Computed values

* InGaZnO$_4$ with an amorphous structure, Ga atom (bonded to 4 O; 2.38 Å from the defect) at interstitial H (charge +1; as a hydroxyl; nearest metals Ga at 2.4 Å, Ga at 2.5 Å, Zn at 2.7 Å, Ga at 3.0 Å and Ga at 3.1 Å): HSE06 on r2SCAN geometries (remark: such values missed their lab check; a learned potential made the glass; the sign means little, as η is near 1) ⁷¹Ga quadrupole coupling C_Q (eQV_zz/h) 17.2 MHz
* two-atom system of uncharged Sb and Cs in free space, lowest-energy electronic state found: scalar-relativistic r2SCAN E(HOMO) at a distance of 0.35 Å -2.64 eV, E(HOMO) at a distance of 0.4 Å -4.58 eV, E(HOMO) at a distance of 0.45 Å -7.35 eV, E(HOMO) at a distance of 0.5 Å -7.50 eV, E(HOMO) at a distance of 0.6 Å -4.64 eV, E(HOMO) at a distance of 0.7 Å -4.48 eV
* a-Si$_3$N$_4$ with an areal density of 4.3 per nm² for NH$_2$ and 4.3 per nm² for NH, reaction N-H* + Ru(EtCp)2 → N-Ru(EtCp)* + EtCpH (Ru(EtCp)2 = bis(ethylcyclopentadienyl)ruthenium) at a full inhibitor layer of butanal (bound by butanal → C4H8O*; 0.9 per nm²), at a gas pressure of 10 Pa, in a 1.16 nm² simulation cell: transition-state theory on rev-vdW-DF2//r2SCAN+rVV10 (remark: not checked against measurements; its edge-sharing tetrahedra may be unusually reactive; one patch of a glass that a learned potential made; the slab has a lower form; with estimated vibrations) E$_a$(from adsorbed state, 250 °C) in the Arrhenius rate law 2.34 eV, log10[k(250 °C)/s⁻¹] for the adsorbed precursor state reacting -9.6, log10 of the back-reaction rate constant in s⁻¹ at 250 °C 6.7, Arrhenius desorption energy E$_{des}$ of the gaseous product, T = 250 °C 0.93 eV, log10 k in s⁻¹ for the product desorption step at 250 °C 9.5, lg of the reactive collision probability at the surface at 250 °C -19.8
* the reaction acac* + O* → CH3C(O)CHC(CH2)O* + OH* on Rh(111), acac: acetylacetonate: rev-vdW-DF2 C-H bond length in the transition state (breaking bond) 1.43 Å, transition-state H–O distance for the bond being formed 1.35 Å, absolute value of the transition-state imaginary frequency, frozen slab 1505 cm^-1, net Bader charge on the adsorbate in the activated complex -1.21 e, ZPE difference between transition state and initial state -0.17 eV
* diamond cubic silicon (Fd-3m, #227), carbon–vacancy pair (VSi–CSi), charge +1, spin 1/2, about C3v symmetry, nucleus: C with 3 Si at 1.91 Å, part of the defect and with the most spin: HSE06 (remark: sensitive to the k-mesh) isotropic ¹³C hyperfine coupling constant 71.7 MHz, b(¹³C) (where A∥ = a + 2b) 49.1 MHz, N↑ − N↓ in the atom's Voronoi cell 0.564 electrons, net s-electron spin within the atom's projector augmented-wave sphere 0.020 electrons, p contribution to the site's PAW-sphere spin magnetisation 0.281 electrons
* amorphous oxide with a metal composition of In:Ga:Zn = 2:2:1, O atom (bonded to 2 In, 1 Ga and 1 Zn; 3.92 Å from the defect) at interstitial H (charge -1; as a hydroxyl; nearest metals In at 2.6 Å, In at 2.6 Å, In at 2.8 Å, Zn at 3.1 Å and In at 3.2 Å): HSE06 on r2SCAN geometries (remark: such values missed their lab check; a learned potential made the glass; metals trap two of the electrons, and in HSE06 such forms are almost never as stable as charge +1; includes a lasting rearrangement of the glass; the sign means little, as η is near 1) ¹⁷O quadrupole coupling constant (C_Q) 3.20 MHz
* scission of surface-bound MoO$_2$(CH$_3$)Br into surface-bound MoO$_2$Br and CH$_3$ on Mo(111): RPBE//rev-vdW-DF2 barrier height from the adsorbed reactant to the transition state 0.02 eV
* bare TiN(100), reaction HfCl4 → HfCl3* + Cl* at a full inhibitor layer of acetylacetone (enol) (bound by Hacac → C5H7O2* + ½ H2; 3.4 per nm²), 1.78 nm² cell: rev-vdW-DF2//r2SCAN+rVV10 (remark: not checked against measurements) E(adsorbed products) − E(separated reactants) 0.38 eV
* α-Al$_2$O$_3$ (0001) (hydroxylated, bridging OH: 15.3 nm⁻²), Al atom (in C2H6Al; bonded to 2 C, and to 2 O of the surface) of the adsorbed product of the step O-SiMe3* + AlMe3 → O-AlMe2* + SiMe4 (earlier: SiMe3(NMe2) binds at O-H and loses NMe2 as HNMe2), areal coverage of 0.73 per square nanometer: r2SCAN on r2SCAN+rVV10 geometries (remark: the product may have lower forms) Bader atomic charge q(Al) in the electronic ground state 2.38 e, Al Bader charge (core-hole state, incl. hole charge) 2.58 e, increase in the adsorbate's Bader electron population with the core hole (an overestimate of the charge transfer) 0.27
* wurtzite AlN with Y on 16.7% of the cation sites, with the dopants filling adjacent basal planes in turn, stress-free, Al40Y8N48 cell, single domain: r²SCAN (remark: the same calculation in r2SCAN+rVV10 missed its lab check) d$_{33}$ 5.9 pm/V, d$_{31}$ -2.5 pm/V, d$_{15}$ -11.8 pm/V, d$_{33,f}$ with in-plane substrate clamping, along c 4.10 pm/V
* TlBi2 (P6/mmm), r2SCAN structure: r²SCAN (remark: without dispersion, so weakly bound layers or chains may lie too far apart; the lattice has imaginary phonons at 295 K in one or more functionals) average Fermi velocity 12.7 ×10⁵ m/s
* gaseous WO(NMe2)⁻, triplet, anion of: (dimethylamido)oxotungsten: B2GP-PLYP-D3(BJ)//ωB97X-D3(BJ) (remark: the singlet is spin-contaminated, so the true gap is probably about twice this; a ground state's spin is unsure) E$_{el}$(S = 0) − E$_{el}$(S = 1) 0.25 eV
* α-cristobalite SiO$_2$(101) slab terminated by 4.9 single Si–OH groups per nm² of surface, etch step (*O)3Si(SH) + HF(g) → (*O)3SiF + H2S(g) (HF replacing SH), 1.63 nm² slab model: r2SCAN+rVV10 highest occupied orbital energy of the initial slab on the absolute vacuum scale -7.30 eV, vacuum-referenced lowest unoccupied eigenvalue of the slab prior to the step -1.63 eV, dipole change Δμ per cell along the outward surface normal (TS minus starting surface) 0.30 e Å
* amorphous HfO2 with 6.7 OH per nm², Zr atom (in C8H25N4Zr; bonded to 4 N, and to 2 O of the surface) of reacted Zr(NMe2)4 (turned into C8H25N4Zr (with H from the slab, on Hf and O)), coverage 0.84 per nm²: r2SCAN+rVV10 (remark: one small patch, and a learned potential made the glass; other products may be lower) smallest bonded Zr–N distance 2.10 Å, max. Zr-N bond distance 2.37 Å, smallest r(Zr–O) to a substrate atom 2.18 Å, max. Zr-O bond length (adsorbate-substrate) 2.21 Å, height above the topmost non-hydrogen atom of the adsorbate-free surface 0.4 Å
* Co(CH$_2$CHCH$_2$)(ads) → Co(CH$_2$CHCH)(ads) + H(ads) on Si-terminated CoSi$_2$(111): optB88-vdW//rev-vdW-DF2 (remark: this method puts whole depositions too far uphill) ΔE$_{rxn}$ (species adsorbed separately) 0.49 eV
* amorphous oxide with a metal composition of In:Ga:Zn = 1:1:2, Zn atom (bonded to 4 O; 3.49 Å from the defect) at an O vacancy (charge 0; the missing O was bonded to 1 Ga and 2 Zn; nearest metals Ga at 1.5 Å, Zn at 1.6 Å, Zn at 2.0 Å, Zn at 3.5 Å and Zn at 3.6 Å): HSE06 on r2SCAN geometries (remark: such values missed their lab check; a learned potential made the glass; the sign means little, as η is near 1) C_Q(⁶⁷Zn) 23.9 MHz
* potassium interstitial in amorphous Al$_2$O$_3$, q = +1, mean over supercells: r2SCAN+rVV10 on r2SCAN geometries (remark: not checked against measurements; a learned potential made the glass; a lower path may be missing) migration energy barrier to a distance of 10 Å, referenced to the lowest site 4.10 eV
* atomic hydrogen adsorbed on ruthenium (0001) with CH$_3$ preadsorbed at 6.9 per nm², lateral cell area: 1.02 nm²: RPBE//rev-vdW-DF2 (remark: the same calculation in rev-vdW-DF2 missed its lab check on clean surfaces) ΔE$_f$ (vs. H$_2$(g)) -0.20 eV, shift in adsorption energy vs. the clean surface (positive if weaker) 0.27 eV
* the Σ99 (771)[1-10] symmetric tilt grain boundary in fcc Ir: RPBE (remark: the same calculation in r2SCAN missed its lab check) specific grain boundary energy 1.237 J/m^2
* Al$_3$Li (Pm-3m, #221), Al on Li's site paired with one Li vacancy: PBEsol (remark: the same calculation in r2SCAN missed its lab check on diffusion in compounds) E$_m$ 1.15 eV, diffusion activation energy Q, E$_f$ + E$_m$, stoichiometric composition at 300 °C 2.05 eV, migration barrier relative to the lowest metastable state along the path 0.76 eV
* inward hopping of H at the Al termination of Al$_3$Ti(110), 1.4 H/nm², most stable subsurface site at depth ≤ 2.15 Å → most stable site at depth 2.15–4.3 Å, no tunneling correction: RPBE + harmonic transition-state theory on rescaled rev-vdW-DF2 geometries and vibrations (remark: not checked against measurements) log₁₀(k/s⁻¹) at 200 °C 11.0, log₁₀(k/s⁻¹) at 300 °C 11.3, log₁₀(k/s⁻¹) at 400 °C 11.6
* oxygen adatom on a clean copper (100) surface, surface concentration 0.99E14 cm-2: r2SCAN+rVV10 energy cost of deforming the surface to its adsorbed geometry 0.11 eV, interaction energy of the strained adsorbate and surface in the distortion/interaction analysis -5.32 eV, nonlocal vdW term of the adsorption energy -0.10 eV, ΔE$_{ZPE}$ on adsorption 0.07 eV, highest harmonic wavenumber of the adsorbate 393 cm^-1
* Ga-doped rutile TiO$_2$ with 2 Ga replacing Ti and 1 O vacancy per 24 formula units, lowest arrangement found, stress-free, space group Amm2, the ideal rutile cell's axes a ≤ b, single domain at 0 K and fixed strain: PBEsol (remark: the same calculation in r2SCAN+rVV10 missed its lab check; a very soft mode makes the permittivity uncertain along one axis; functionals disagree over twofold along one direction; its symmetry isn't settled; undoped rutile TiO2 comes out much too soft) lower bound on the mean static permittivity 430, a-axis static dielectric constant 188, static permittivity ε$_b$ 188, lower bound on the static permittivity along c 950
* amorphous Ga-Zn-O with Ga:Zn = 1:2, O atom (bonded to 1 Ga and 3 Zn; 2.85 Å from the defect) (the lower in coupling of 2 such) at an O vacancy holding two H (charge +2; as one H on metal and a hydroxyl; the missing O was bonded to 2 Ga and 1 Zn; nearest metals Ga at 1.8 Å, Ga at 1.9 Å, Zn at 2.3 Å, Zn at 2.7 Å and Zn at 3.6 Å): LAK on r2SCAN geometries (remark: such values missed their lab check; a learned potential made the glass) ¹⁷O quadrupole coupling constant (C_Q) -2.53 MHz
* a free-standing (112) film of 8 cation layers cut from tetragonal (P42/nmc) ZrO2, indexed on a 3.6 × 3.6 × 5.2 Å cell, with 2 H2O taken up on each face per 37 Å² cell: one-shot HSE06 on r2SCAN+rVV10 orbitals and geometries (remark: not checked against measurements) polymorph energy of the bulk from which the slab was cut, measured from the monoclinic (P21/c) bulk 96.6 meV per cation
* cubic boron arsenide, substitutional titanium impurity at the boron site (TiB), charge 0, spin moment 1 μ$_B$, Ti off-site after relaxation, vacancy–interstitial-like geometry, n$_{def}$ = 1×10^20 cm^-3: PBEsol (partly with r2SCAN force constants) + T-matrix and Boltzmann transport (remark: the same calculation in r2SCAN missed its lab check; leaves out scattering by the defect's spin or reorientation; rough, as its electronic state depends on the k-points; sensitive to a small gap between the defect's levels) relative reduction in κ$_{ph}$ (300 K) 94 %, increase in inverse thermal conductivity at 300 K 12 m K/kW
* Cd adatom on suspended graphene with a double vacancy in which 4 of the edge carbons are substituted by O: r2SCAN+rVV10 (remark: this method missed its lab check) binding energy at the global-minimum site with respect to the free atom, positive if bound 0.19 eV, energy at the penetration transition state, referenced to the free atom 2.55 eV, lowest-energy-site energy with respect to bulk cadmium 1.13 eV, transition-state energy for passing through the sheet, relative to bulk Cd 3.87 eV, energy relative to an adatom on the pristine sheet at its deepest site -0.02 eV, transition-state energy of through-layer migration, adatom on the pristine layer as reference 2.72 eV
* CH$_3$NCH$_2$ on Si-terminated C54-TiSi$_2$(111): detailed balance with unit sticking on optB88-vdW//rev-vdW-DF2 (remark: the same calculation in rev-vdW-DF2 missed its lab check on binding energies) common logarithm of the desorption rate coefficient k$_{des}$ in s⁻¹ at 200 °C 0.6, common logarithm of the desorption rate coefficient k$_{des}$ in s⁻¹ at 300 °C 3.6, common logarithm of the desorption rate coefficient k$_{des}$ in s⁻¹ at 400 °C 5.7
* WO((CH$_3$)$_3$CN) on W(110): rev-vdW-DF2 net QTAIM charge on the adsorbate -1.08 e, adsorbate-induced work function change, one adsorbate per 1.14 nm² -0.73 eV, highest harmonic vibrational frequency of the adsorbate 3015 cm^-1
* abstraction reaction ScCl$_3$ + H → ScCl$_2$ + HCl in the gas phase: CCSD(T)//ωB97X-D3(BJ) (remark: the same calculation in ωB97M-V missed its lab check on transition metals' reaction enthalpies) H(products) − H(reactants) at 298 K 85.3 kJ mol⁻¹
* wurtzite-structure Al$_{0.75}$Sc$_{0.25}$N with 16.7% of its cation sites occupied by Ga, (0001)-oriented film at -1% biaxial strain, single Al$_{28}$Sc$_{12}$Ga$_8$N$_{48}$ special quasirandom structure: PBEsol (remark: not checked against measurements) lattice parameter a 3.200 Å, cell length c 5.100 Å
* two-atom system of uncharged Li and I in free space, ΔE = E$_{pair}$ − ΣE_atom, lowest electronic state identified: scalar-relativistic MP2 (remark: not checked against measurements) two-body interaction energy at 0.9 Å separation 57.30 eV, two-body interaction energy at 1 Å separation 38.60 eV, two-body interaction energy at 1.1 Å separation 26.59 eV, two-body interaction energy at 1.2 Å separation 18.25 eV, two-body interaction energy at 1.3 Å separation 12.10 eV, two-body interaction energy at 1.4 Å separation 7.473 eV